Calculated properties

| formula | symmetry | functional | mean hole mass [mₑ] |
|---|---|---|---|
| ThTaN3 | Pnma | r²SCAN+rVV10, averaged at 300 K | 0.46 |
| Ba2MnCd3As4 | P21/m | r²SCAN+rVV10, averaged at 300 K | 0.50 |
| GeCl2 | C2/c, #15 | r²SCAN, averaged at 300 K | 0.55 |
| KAsO2 | Pbcm, #57 | r²SCAN, averaged at 300 K | 7.21 |